crystal	system	theory	interatomic distance r(Sc-N) for the bond to the departing group [Å]
the intermediate in the aqueous cleavage of the Sc-N bond of Sc(OH)F(H2O)-NHSc(OH)2(H2O) (a cluster model of ScN) by H3PO4	3 further explicit waters, etchant at 1 mol/L, a path on which the metal first binds the new group; at this point: with the bond whole and a new group other than water on the metal	B3LYP-D4/C-PCM	2.173